DFT results

Crystal  System  Method  Remark  Result
AlH₃Cl on Al/Co-terminated CoAl(110)  -  rev-vdW-DF2  -  d_min(Al–Co), adsorbate Al to surface Co 2.46 angstrom; minimum Al(ads)-Al(surf) bond distance 2.80 angstrom; d_min(Cl–Al), adsorbate Cl to surface Al 2.55 angstrom; d_min(H–Co), adsorbate H to surface Co 1.53 angstrom; aluminum–chlorine bond length in the adsorbate 2.27 angstrom; max. Al-H bond length (adsorbate) 1.96 angstrom
AlEt3 adsorbed on bare CoSi2(111), ending in a Si-Co-Si trilayer  0.91 intact molecules per nm²  r2SCAN+rVV10  at best metastable, as a reacted form is lower in r2SCAN+rVV10  d_min(Al_ads-Co_surf) 2.57 angstrom; d_min(Al_ads-Si_surf) 2.56 angstrom; d_min(C_ads-Co_surf) 2.17 angstrom; maximum change in Al–C bond length upon adsorption 0.319 angstrom; maximum change in C–H bond length upon adsorption 0.018 angstrom
AlH2(N(CH3)3) adsorbed on Co(0001)  -  rev-vdW-DF2  -  d_min(Al–Co), adsorbate Al to surface Co 2.30 angstrom; d_min(H–Co), adsorbate H to surface Co 1.61 angstrom; aluminum–nitrogen bond length in the adsorbate 2.00 angstrom; carbon–nitrogen bond length in the adsorbate 1.49 angstrom; aluminum–hydrogen bond length in the adsorbate 1.82 angstrom